Q: What does HISS give for a neutral Cd vacancy (V(Cd)) in CdYb₂S₄ [I4₁/amd] (28-site supercell)?
A: The density of states within about 0.4 eV of the Fermi level is 0.652 states/eV per atom.

Q: What does BEEF-vdW give for Ge-site Sb (Sb(Ge)) (site 1 of 4) in Ni₂YLaGe₄ [C2] (1 in every 16 substituted)?
A: The density of states within about 0.4 eV of the Fermi level is 0.440 states/eV per atom.